Simulation summary

At the PET-OMat-S (machine-learned potential) level, Hf2Ni4ZnGa (P312) shows a G_Hill of 60.67 GPa, a modulus of elasticity (Hill average) of 161.4 GPa, a maximum zone-centre phonon frequency ω_max of the modelled cell of 260.2 cm⁻¹, an energy relative to the ordered P-3m1 structure of 1.884 meV per atom, an isotropic Poisson ratio (VRH) of 0.330 and a longitudinal sound speed in the polycrystalline material of 4.772 km/s. According to PBEsol, ordered In₀.₈Al₀.₂P₀.₈Sb₀.₂ (Imm2) has a G_Hill of 30.00 GPa, a modulus of elasticity (Hill average) of 77.84 GPa, an isotropic Poisson ratio (VRH) of 0.297, an empirical Vickers hardness estimate of 4.531 GPa and a longitudinal sound speed in the polycrystalline material of 4.706 km/s.